formula & space group & case & functional & result & measured \\
\hline
F4K2Mg & I4/mmm & - & DFT-r2SCAN & net magnetic moment μ 0.00 μB per atom & - \\
AgCd2F5 & P3m1 & - & DFT-r2SCAN & net magnetic moment μ 0.00 μB per atom & - \\
half-Heusler LiCdP & F-43m & - & DFT-r2SCAN & net magnetic moment μ 0.00 μB per atom & - \\
KNaZn3O4 & Cm & (201) surface & DFT-r2SCAN & specific surface energy 0.66 J/m^2 & - \\
CaBe2N2 & I4/mcm & (001) surface & DFT-r2SCAN & ionization energy 2.01 eV & - \\
As3PSi2Zn2 & C2 & - & DFT-r2SCAN & incompressibility 81 GPa & - \\
N2OTi6 & P-31m & - & r²SCAN+DMFT at 600 K, paramagnetic & DMFT mass renormalization 1.16; Sommerfeld coefficient γ per formula unit from DMFT 13.5 mJ/(mol K²); instantaneous local moment (DFT+DMFT) 1.525 μ_B; long-time μ_loc (DMFT) 0.09 μ_B; calculated paramagnetic-phase band gap from dynamical mean-field theory 0.0 eV & - \\
As2Au3Cs3 & R-3m & - & DFT-r2SCAN & enthalpy of formation -0.61 eV atom⁻¹ & - \\
double perovskite MnNiO6Sc2 & - & - & r²SCAN+U & atomic volume 9.9 Å3/atom & - \\
berlinite (AlO4P) & - & - & derived from r²SCAN and from the RPA on formation and cohesion (on r²SCAN's orbitals) & formation energy difference (RPA − DFT) -0.01 eV atom⁻¹ & - \\
monoclinic Li2O4S & - & - & DFT-r2SCAN & mass density 2.24 g/cm^3; signed distance to the hull of all other phases (positive above) -142 meV atom⁻¹; cohesive energy of the solid 4.54 eV atom⁻¹ & density = 2.22 g/cm³ (given as specific gravity) \\
CaZn2N2 & P-3m1 & - & DFT-r2SCAN & incompressibility 135 GPa & - \\